Calculated properties

r²SCAN+rVV10 run on ε-GaSe (0001)/trigonal MgBr2 (0001) stack finished: work of separation = 0.220 J/m², shortest distance across = 3.94 Å, interface dipole = 0.113 eV
r²SCAN+rVV10 run on cubic Laves phase YPt2 (110)/fcc Au (111) stack finished: work of separation = 2.62 J/m², shortest distance across = 2.60 Å, contact potential = -0.784 eV
r²SCAN+rVV10 run on rhombohedral Ni3S2 (01-12)/NaCl-type LuN (100) stack (remark: this method failed a lab check: work of separation) finished: work of separation = 1.98 J/m²
r²SCAN+rVV10 run on body-centered tetragonal In (101)/hexagonal Nb4AlC3 (0001) stack finished: work of separation = 3.20 J/m², shortest distance across = 2.97 Å, contact potential = -0.622 eV
r²SCAN+rVV10 run on F-43m InAs(110) on Imma MgB7(011) finished: work of separation = 1.68 J/m², shortest distance across = 2.16 Å, interface dipole = -0.887 eV
r²SCAN+rVV10 run on tetragonal BaCu2O2 (100)/orthorhombic Ag2SO4 (001) stack, lattice match 2 finished: work of separation = 1.09 J/m², shortest distance across = 1.96 Å, interface dipole = -1.93 eV
r²SCAN+rVV10 run on Pt3Sn (111) deposited on Ga2O3 (100) (β-gallia structure) (remark: this method failed a lab check: a work of adhesion's change between two substrates) finished: work of separation = 0.750 J/m², work of adhesion (at most twice the metal's surface energy) = 0.749 J/m², contact angle = 124 degrees
r²SCAN+rVV10 run on defect chalcopyrite ZnAl2Te4 (100)/orthorhombic Zn2SnO4 (001) [spinel (100)] stack finished: work of separation = 0.224 J/m², shortest distance across = 1.99 Å, interface dipole = 0.308 eV
r²SCAN+rVV10 run on α-Al (111)/rhombohedral In6WO12 (0001) stack (remark: this method failed a lab check: work of separation) finished: work of separation = 1.42 J/m²
r²SCAN+rVV10 run on hexagonal Zr (0001)/B2 HoRh (111) stack, lattice match 4 finished: work of separation = 3.92 J/m², shortest distance across = 2.58 Å, contact potential = 0.401 eV
r²SCAN+rVV10 run on I4/mmm ZrAl3(001) on Fm-3m Al(100) finished: work of separation = 3.23 J/m², shortest distance across = 2.90 Å, contact potential = -0.0329 eV
r²SCAN+rVV10 run on F-43m AlP(110) on P63/m Ba4Ta2O9(0001) finished: work of separation = 0.801 J/m², shortest distance across = 1.77 Å, interface dipole = 2.72 eV
r²SCAN+rVV10 run on Tl (0001) deposited on SnO2 (110) (rutile type) (remark: this method failed a lab check: a work of adhesion's change between two substrates) finished: work of separation = 1.03 J/m², work of adhesion (at most twice the metal's surface energy) = 0.938 J/m², contact angle = 0 degrees
r²SCAN+rVV10 run on rhombohedral B6P (10-11)/rhombohedral GeTe (11-20) stack finished: work of separation = 2.10 J/m², shortest distance across = 2.15 Å, interface dipole = 0.770 eV
r²SCAN+rVV10 run on α-Al (110)/hexagonal CaP (10-10) stack (remark: this method failed a lab check: work of separation) finished: work of separation = 1.67 J/m²
r²SCAN+rVV10 run on fcc Pt (110)/cubic LaPb3 (110) stack, lattice match 2 finished: work of separation = 3.26 J/m², shortest distance across = 2.69 Å, contact potential = 1.52 eV